DFT results

| Crystal | Case | Method | Remark | Result |
|---|---|---|---|---|
| amorphous SiOCN with 11% H (modelled as Si40O40N18C10H14) | one CO2 molecule | transition-state theory on r2SCAN+rVV10 | not checked against measurements; the glass is a bond-switching model; for the intact gas, which may also react with the glass; uncertain by an order of magnitude or more; a real film may be far more permeable | decadic logarithm of the gas permeability coefficient in mol/(m s Pa), low-concentration limit, 200 °C, median of 5 model cells -22.4; decadic logarithm of the gas permeability coefficient in mol/(m s Pa), low-concentration limit, 400 °C, median of 5 model cells -20.4 |
| reduced-density amorphous SiO2 | one CO molecule, bottleneck geometry for a single cell: centre to nearest atom of the empty glass 2.88 Å, ring composition 9 Si and 9 O, shortest guest–glass separation C···O 2.85 Å | transition-state theory on r2SCAN+rVV10 | not checked against measurements; the glass is a bond-switching model; uncertain by an order of magnitude or more; a real film may be far more permeable | decimal logarithm of the permeability P (mol m⁻¹ s⁻¹ Pa⁻¹) of that simulation cell in the dilute-gas limit at 25 °C -13.1; decimal logarithm of the permeability P (mol m⁻¹ s⁻¹ Pa⁻¹) of that simulation cell in the dilute-gas limit at 200 °C -13.7; decimal logarithm of the permeability P (mol m⁻¹ s⁻¹ Pa⁻¹) of that simulation cell in the dilute-gas limit at 400 °C -13.9; decimal logarithm of the permeability P (mol m⁻¹ s⁻¹ Pa⁻¹) of that simulation cell in the dilute-gas limit at 900 °C -14.0 |